r²SCAN+rVV10 gives ClN (P-1) a volume of 22.4 Å³/atom.